First-principles data

We ran DFT (r2SCAN) on BeTa₃B₅ [Amm2] and found that its bulk modulus B0 is 296 GPa.
We ran r2SCAN, quasi-harmonic to first order on TcSc₃Ba₄O₁₂ [Im3̄m] and found that its mean linear thermal expansion coefficient at 300 K from r2SCAN is 9.7 ppm/°C, its average linear thermal expansion coefficient from 300 to 1000 K calculated with r2SCAN is 10.8 ppm/°C, its r2SCAN-calculated mean Grüneisen constant at 300 K is 1.62 and its thermal pressure coefficient αK_T at 300 K calculated with r²SCAN is 3.91 MPa/K.